Computed values

DFT-PBEsol predicts that aluminum substituting for antimony (Al_{Sb}) in famatinite Cu3SbS4 (#121) (1 out of 4) has a density of states within about 0.4 eV of the Fermi level of 0.408 states/eV per atom.